Task: estimate the r²SCAN+rVV10 result for Bi2MoO6 (P21, #4).
Answer: net moment 0.00 μB/atom

Q: What does DFT-r2SCAN give for the (01-15) facet of Zr2Re3Os (R-3, #148)?
A: The surface energy is 2.98 J/m2.

Task: estimate the DFT-r2SCAN result for Li2Mg3Ge2Se8 (P-4).
Answer: energy of formation -0.99 eV/atom

Q: What does DFT-HSE06 give for KNaCaNbAs3 (Pnma)?
A: The computed band gap is 1.25 eV.